Calculated properties

Compound; Symmetry; Method; Electrons per atom (filled shells, Ag 4d); Band centre from the valence band top (filled shells, Ag 4d) [eV]; Electrons per atom (filled shells, Sn 5s); Band centre from the valence band top (filled shells, Sn 5s) [eV]; Electrons per atom (filled shells, Sn 5p); Electrons per atom (filled shells, Cl 3p)
AgCl4LiSn; No. 74; r2SCAN+rVV10; 9.9; -1.76; 2.0; -4.56; 1.3; 5.6